H_i in the interface region of Al2O3 on In-terminated InAs(001), 2.0 Å into the InAs from interface 2, the lower cation-terminated (001) face of InAs against Al2O3, bonded to 1 As at charge +1, bonded to 1 In at charge -1 / HSE06 hybrid DFT (remark: one site in one model; one charge is only metastable; includes a wider rearrangement of the stack; not converged with the cell's size; this method missed its lab check; includes rebonding) / ET,vert(0→+1) − EV(InAs): 0.58 eV / reorganization energy in the final charge state, q = 0 → +1: 0.98 eV / 1D configuration coordinate offset ΔQ, charge states +1/0: 12.5 amu^½ Å